Computed values

c-Si, $\mathrm{Bi_{Si}}$-$\mathrm{Si_{i}}$, defect charge +1, Cs point symmetry
functional: PBEsol at r²SCAN's lattice
mean Si–Si distance (defect Si to 3 neighbours, 64-site cell, 1 k-point): 2.485 angstrom

reaction Si(OH)(NH$_{2}$)(SiH$_{3}$)$_{2}$ + H$_{2}$O$_{2}$ → Si(OH)(NH$_{2}$)(SiH$_{3}$)(OSiH$_{3}$) + H$_{2}$O in aqueous solution, un-ionized molecules at 1 M in pure water, without explicit solvation
functional: DLPNO-CCSD(T)/CBS//B3LYP-D4 plus ωB97M-V/SMD solvation
remark: checked against only a few measurements
ΔG$_{rxn}$ at 25 °C: -549.2 kJ mol⁻¹